Simulation summary

Within PBEsol, ordered Sn0.25Si0.25Ge0.5 (Cm) is found to have a V/N of 25.3 Å³ per atom.